Calculated properties

formula	space group	system	functional	remark	result
cubic nickel (Ni)	Fm-3m	free-standing [111] NW (diameter 0.47 nm), 10 atoms per period	RPBE on rescaled PBEsol geometries	not checked against measurements	excess energy with respect to bulk at 0 K 1.214 eV atom⁻¹; effective surface energy γ_eff at 0 K (excess energy per nominal area) 2.09 J/m^2
Cu2Al3	P-3m1	free-standing 1.84 nm thick (10-10) film, 16 atomic layers, both faces Al-terminated	DFT-r2SCAN	not checked against measurements	energy per atom relative to the bulk crystal at 0 K (excess atoms referenced to Al metal) 0.140 eV atom⁻¹; surface energy per nominal area at 0 K (excess atoms referenced to Al metal) 1.42 J/m^2
cubic tantalum nitride (TaN)	Fm-3m	free-standing [110] NW (diameter 0.42 nm), Ta2N2 per period, 4 atoms in total	PBEsol on rescaled r2SCAN geometries	not checked against measurements	excess energy with respect to bulk at 0 K 1.825 eV atom⁻¹; effective surface energy γ_eff at 0 K (excess energy per nominal area) 2.90 J/m^2
cubic platinum dialuminide (PtAl2)	Fm-3m	free-standing [100] NW (diameter 0.94 nm), Al16Pt8 per period, 24 atoms in total	PBEsol on rescaled r2SCAN geometries	not checked against measurements	excess energy with respect to bulk at 0 K 0.767 eV atom⁻¹; effective surface energy γ_eff at 0 K (excess energy per nominal area) 1.69 J/m^2
Ta2N	P-3m1	free-standing 0.71 nm thick (10-10) film, 8 atomic layers, both faces Ta-terminated and cut 0.89 Å above the next Ta layer	DFT-r2SCAN	not checked against measurements; magnetic here, unlike the bulk, perhaps spuriously	energy per atom relative to the bulk crystal at 0 K (excess atoms referenced to Ta metal) 0.645 eV atom⁻¹; surface energy per nominal area at 0 K (excess atoms referenced to Ta metal) 2.74 J/m^2
hexagonal tantalum disilicide (TaSi2)	P6222	free-standing [2-1-10] NW (diameter 1.18 nm), Ta12Si24 per period, 36 atoms in total	PBEsol on rescaled r2SCAN geometries	not checked against measurements; partly reconstructed from the ideal cut	excess energy with respect to bulk at 0 K 0.801 eV atom⁻¹; effective surface energy γ_eff at 0 K (excess energy per nominal area) 2.63 J/m^2
cubic iridium (Ir)	Fm-3m	freestanding 5.12 nm (111) film, 23-layer slab	PBEsol on rescaled r2SCAN geometries	not checked against measurements	excess energy with respect to bulk at 0 K 0.092 eV atom⁻¹; effective surface energy γ_eff at 0 K (excess energy per nominal area) 2.68 J/m^2
hexagonal vanadium disilicide (VSi2)	P6222	free-standing [2-1-10] NW (diameter 1.17 nm), V13Si26 per period, 39 atoms in total	DFT-r2SCAN	not checked against measurements; partly reconstructed from the ideal cut; magnetic here, unlike the bulk, perhaps spuriously	excess energy with respect to bulk at 0 K 0.598 eV atom⁻¹; effective surface energy γ_eff at 0 K (excess energy per nominal area) 2.24 J/m^2
tetragonal niobium phosphide (NbP)	I41md	free-standing [100] NW (diameter 1.71 nm), Nb24P24 per period, 48 atoms in total	RPBE on rescaled r2SCAN geometries	not checked against measurements	excess energy with respect to bulk at 0 K 0.465 eV atom⁻¹; effective surface energy γ_eff at 0 K (excess energy per nominal area) 1.97 J/m^2
cubic OsAl	Pm-3m	freestanding 1.82 nm (111) film, 21-layer slab, Al-terminated on both sides	RPBE on rescaled r2SCAN geometries	not checked against measurements	energy per atom relative to the bulk crystal at 0 K (excess atoms referenced to Al metal) 0.178 eV atom⁻¹; surface energy per nominal area at 0 K (excess atoms referenced to Al metal) 1.88 J/m^2
orthorhombic rhodium silicide (RhSi)	Pnma	free-standing [100] NW (diameter 0.94 nm), Rh14Si14 per period, 28 atoms in total	RPBE on rescaled r2SCAN geometries	not checked against measurements; partly reconstructed from the ideal cut	excess energy with respect to bulk at 0 K 0.573 eV atom⁻¹; effective surface energy γ_eff at 0 K (excess energy per nominal area) 1.54 J/m^2
trigonal Pt2Al3	P-3m1	free-standing [10-10] NW (diameter 0.65 nm), Al9Pt6 per period, 15 atoms in total	PBEsol on rescaled r2SCAN geometries	not checked against measurements; partly reconstructed from the ideal cut	excess energy with respect to bulk at 0 K 1.098 eV atom⁻¹; effective surface energy γ_eff at 0 K (excess energy per nominal area) 1.79 J/m^2
Nb3Al	Pm-3n	free-standing 1.5 nm thick (100) film, 11 atomic layers, both faces Al/Nb-terminated	DFT-r2SCAN	not checked against measurements; magnetic here, unlike the bulk, perhaps spuriously	energy per atom relative to the bulk crystal at 0 K (excess atoms referenced to Al metal) 0.288 eV atom⁻¹; surface energy per nominal area at 0 K (excess atoms referenced to Al metal) 1.96 J/m^2
Ni2Al3	P-3m1	free-standing 1.2 nm thick (11-20) film, 6 atomic layers	RPBE on rescaled r2SCAN geometries	not checked against measurements	excess energy with respect to bulk at 0 K 0.221 eV atom⁻¹; effective surface energy γ_eff at 0 K (excess energy per nominal area) 1.52 J/m^2
Al3Ti	I4/mmm	free-standing 1.33 nm diameter [110] nanowire, D022 structure, 48 atoms per repeat, as Al36Ti12	PBEsol on rescaled r2SCAN geometries	not checked against measurements	excess energy with respect to bulk at 0 K 0.556 eV atom⁻¹; effective surface energy γ_eff at 0 K (excess energy per nominal area) 1.90 J/m^2
tetragonal Os2Al3	I4/mmm	freestanding 1.76 nm (110) film, 8-layer slab	RPBE on rescaled r2SCAN geometries	not checked against measurements	excess energy with respect to bulk at 0 K 0.198 eV atom⁻¹; effective surface energy γ_eff at 0 K (excess energy per nominal area) 1.99 J/m^2